DFT results

| compound | space group | system | functional | remark | result |
|---|---|---|---|---|---|
| trigonal PtTiMoS6 | P3m1 | keeping the PtSnMoS6 lattice | rev-vdW-DF2 | - | DOS within ~0.2 eV of EF 0.271 states/eV per atom |
| tetragonal CrFe2Co | I-4m2 | keeping the CrFe2Rh lattice | BEEF-vdW | doubtful | DOS within ~0.2 eV of EF 1.066 states/eV per atom; average electron speed at the Fermi level 2.350 10⁵ m/s; spin polarization ratio near the Fermi energy -60.98 %; maximum local spin moment 2.657 μ_B |
| tetragonal CaRuPtSi2 | I-4m2 | - | DFT (r2SCAN) | - | DOS within ~0.2 eV of EF 0.287 states/eV per atom |
| tetragonal AuCu2GaS4 | I-42m | (001) in-plane biaxial strain of +2% | hybrid DFT (HSE06) | - | DOS within ~0.2 eV of EF 0.470 states/eV per atom |
| tetragonal Mn2Ir2Co2GaSi | P-4m2 | under biaxial strain of +1.5% in the (001) plane, other dimensions fixed | HISS | - | DOS within ~0.2 eV of EF 0.350 states/eV per atom; spin polarization ratio near the Fermi energy -15.45 %; maximum local spin moment 4.102 μ_B; E_strain 6.784 meV/atom; avg. in-plane stress (+ = tension) 4.976 GPa |
| In2Te | Cmcm | at 4 GPa | DFT (PBEsol) | - | DOS within ~0.2 eV of EF 0.406 states/eV per atom |
| cubic Y3TiO | Pm-3m | - | DFT (LDA) | - | DOS within ~0.2 eV of EF 1.505 states/eV per atom; maximum local spin moment 0.000 μ_B |
| Zr2NbSb | Ama2 | - | DFT (PBEsol) | - | DOS within ~0.2 eV of EF 1.366 states/eV per atom |